Q: What does r2SCAN give for Hf2Sn2Te3S5 (No. 1) (remark: doubtful: the gap is so narrow that the bands may be crossed or inverted)?
A: The calculated band gap is 0.05 eV.

Task: estimate the DD-RSH-CAM result for NaYOsH6 (No. 216) (P = 4 GPa).
Answer: calculated band gap 5.09 eV

Q: What does HSE06 give for Sc4Sb2AsTe (No. 65) (fixed Sc4Bi2AsTe cell)?
A: The calculated band gap is 0.00 eV.

Task: estimate the HSE06 result for Tl2PdCl3Br (No. 38) (uniaxially strained by -1.6% along [001]).
Answer: calculated band gap 1.97 eV

Task: estimate the HSE06 result for InGa3AlN5 (R3m).
Answer: calculated band gap 1.94 eV

Q: What does HSE06 give for BaSrTlTaO6 (No. 216)?
A: The calculated band gap is 4.27 eV.

Task: estimate the PBEsol result for Pt2Cd3 (No. 164).
Answer: calculated band gap 0.00 eV

Task: estimate the HSE06 result for Ba4AsBr5 (No. 71).
Answer: calculated band gap 2.28 eV

Q: What does PBEsol give for ZrSe (No. 194)?
A: The calculated band gap is 0.00 eV.

Task: estimate the MS1 result for Pt2Cu3 (No. 166).
Answer: calculated band gap 0.00 eV

Task: estimate the HSE06 result for sodium metagallate (NaGaO2) (No. 122).
Answer: calculated band gap 4.53 eV

Q: What does evGW0@r2SCAN give for SnSi2 (No. 119) ((001)-plane biaxial strain: +2%, cell clamped out of plane)?
A: The calculated band gap is 0.71 eV.

Task: estimate the MN15 result for BeHg4SSe4 (No. 160).
Answer: calculated band gap 1.45 eV

Task: estimate the HSE06 result for famatinite (Cu3SbS4) (biaxial ε_∥ = +1.6%, (100) plane) (remark: doubtful).
Answer: calculated band gap 0.75 eV
Experiment gives unstrained Cu3SbS4 (famatinite, I-42m) a band gap of 0.74 eV (298 K).

Task: estimate the mTASK result for PtPdSe4 (No. 12) (biaxial ε_∥ = -0.75%, (100) plane).
Answer: calculated band gap 0.00 eV

Q: What does LDA give for TiIrCuAl (No. 216)?
A: The calculated band gap is 0.00 eV.

Q: What does HSE06+D3(BJ) give for montroydite (mercury monoxide) (No. 62)?
A: The calculated band gap is 2.16 eV.
Experiment gives it a band gap of 1.9 eV (montroydite).

Q: What does HSE06 give for NaBaLaCl6 (No. 143)?
A: The calculated band gap is 6.15 eV.

Q: What does LDA (VWN) give for NiIn2 (No. 123)?
A: The calculated band gap is 0.00 eV.

Task: estimate the HSE06 result for BaCuSn (No. 129).
Answer: calculated band gap 0.00 eV

Q: What does PBEsol give for ZrAl3-type Pd3In (No. 139) (biaxial ε_∥ = +1%, (100) plane)?
A: The calculated band gap is 0.00 eV.

Task: estimate the rVV10 result for MgZrPd2 (Fm-3m).
Answer: calculated band gap 0.00 eV

Q: What does HSE06 give for Sn2Si3C4Ge (No. 160) (P = 4.5 GPa)?
A: The calculated band gap is 0.00 eV.

Task: estimate the HSE06 result for Cu3Ag (No. 187).
Answer: calculated band gap 0.00 eV

Q: What does PBEsol+DMFT give for VWCN (No. 31)?
A: The calculated band gap is 0.00 eV.

Q: What does HSE06 give for L11 CuNi?
A: The calculated band gap is 0.00 eV.

Q: What does WC give for ZrPtNi4 (No. 216) (P = 7.5 GPa)?
A: The calculated band gap is 0.00 eV.

Task: estimate the HSE12s result for AgCuHgSnTe4 (I-4) (at 8 GPa).
Answer: calculated band gap 0.53 eV

Task: estimate the r2SCAN result for PbFCl-type barium hydride chloride.
Answer: calculated band gap 3.79 eV

Task: estimate the HSE06 result for RbScZnBrCl5 (P1).
Answer: calculated band gap 4.91 eV

Task: estimate the HSE06 result for Sn7S2Se2Te3 (No. 12).
Answer: calculated band gap 0.00 eV

Task: estimate the GW (G₀W₀@HSE06) result for lead(II) zirconate (PbZrO3) (No. 167) (fixed BaZrO3 cell).
Answer: calculated band gap 3.77 eV